formula & space group & functional & result \\
\hline
CuNiGeS4 & Imma & DFT (r2SCAN) & Cu 3d PDOS at E_F (states/eV/Cu atom) 0.19; Ni 3d PDOS at E_F (states/eV/Ni atom) 0.39; Ge 4s PDOS at E_F (states/eV/Ge atom) 0.010; Ge 4p PDOS at E_F (states/eV/Ge atom) 0.017; S 3p PDOS at E_F (states/eV/S atom) 0.29 \\
Gd2Cl3 & C2/m & r2SCAN+rVV10 & avg. Bader vol. (Gd) 23.8 Å3; avg. Bader vol. (Cl) 28.3 Å3 \\
Ti4FeRu & Amm2 & DFT (r2SCAN) & net spin moment 0.00 μB/atom \\
Rb3Ce2AcS6 & C2/m & r2SCAN+rVV10 & electric field gradient V_zz at Ac 18.3 ×10²¹ V/m²; η of the EFG at Ac 0.00 \\